According to r2SCAN+rVV10, the ZrN(100) surface carrying 2.4 adsorbed oxygen atoms per nm², with no adsorbates beforehand (cell area 0.84 nm²) (remark: a rebuilt layer, which a real surface needn't reach) has a broken backbonds per supercell of 2.

At the r2SCAN+rVV10 level, initially bare rutile TiO2(110), after replacing 3.5 O per nm² by S (cell area 1.15 nm²) (remark: sensitive to the slab's thickness) shows a broken backbonds per supercell of 0.

At the r2SCAN+rVV10 level, I-covered Au(100) at a coverage of 3.0 I atoms/nm², starting from the clean surface (cell area 1.34 nm²) shows a broken backbonds per supercell of 0.

According to r2SCAN+rVV10, initially bare 4H-SiC(11-20), after adsorbing 3.7 HF per nm² (1.07 nm² cell) has a broken backbonds per supercell of 0.